Q: What does PBEsol give for CdSnBiSb (I212121)?
A: The energy of mixing from CdSnBi2 and CdSnSb2 in the I-42d structure is -0.020 meV/atom.